DFT results

InGaZnO4 [P2/m, No. 10], vacancy–tungsten defect pair (V_In–W_In), cations ordered, energetically most favourable configuration at each charge by DFT-HSE06 (remark: the supercell may bias an open shell's anisotropy; not checked against measurements) → change in formation energy per unit tensile biaxial strain in the (001) plane for charge state -1 with the Fermi level at the valence band maximum 85 meV/%, strain derivative of the defect formation energy under uniaxial tension along [100], charge state -1, Fermi level at the VBM 22 meV/%
monoclinic Ga2O3, molybdenum incorporated on the gallium sublattice (Mo_Ga), most favourable atomic arrangement for each defect charge by DFT-HSE06 (remark: the supercell may bias an open shell's anisotropy; not checked against measurements) → change in formation energy per unit tensile biaxial strain in the (001) plane for charge state +1 with the Fermi level at the valence band maximum -75 meV/%, strain derivative of the defect formation energy under uniaxial tension along [100], charge state +1, Fermi level at the VBM -4 meV/%